{"compound": "O vacancy complexed with NH near the amorphous HfO2/monolayer WS2 interface", "system": "z = 1.1 Å into amorphous HfO2, with z = 0 at interface 1", "method": "HISS", "remark": "one site in one model; the defect moves or rebonds away from this site; a lower structure may be missing; the passivant doesn't stay bonded at the defect; not checked against measurements", "energy released on binding a free NH radical (positive if bound), charge +2 throughout [eV]": 1.97, "binding energy (positive if bound) relative to a free NH radical (Fermi level at the VBM of monolayer WS2) [eV]": 1.97}
{"compound": "O vacancy with added NH near the a-La2O3/a-SiO2 interface", "system": "z = 0.5 Å into amorphous La2O3, with z = 0 at interface 1", "method": "HISS", "remark": "one site in one model; the passivant doesn't stay bonded at the defect; includes a wider rearrangement of the stack; its depth differs with its charge; not checked against measurements", "NH binding energy in the n-type limit (ε_F at the CBM of amorphous La2O3, isolated-radical reference, positive means bound) [eV]": 7.42}